Rh2FeSn (I4/mmm) / r2SCANh / spin moment of rhodium: 0.45 Bohr magnetons / spin moment of iron: 3.54 Bohr magnetons